DFT results

With RPBE//rev-vdW-DF2, we obtain for the reaction Rh(MeCp)(chd)* → Rh(cyclo[CH2CHCHCHCHCH])(MeCp)* + H* on Rh(211) precovered with 7.9 NH per nm² (1.78 nm² cell, chd: 1,3-cyclohexadiene) (remark: the barrier may be too low, as DFT didn't follow the whole path; the reactant is unbound in this method, so this means little) an activation barrier from the adsorbed reactant of 4.39 eV.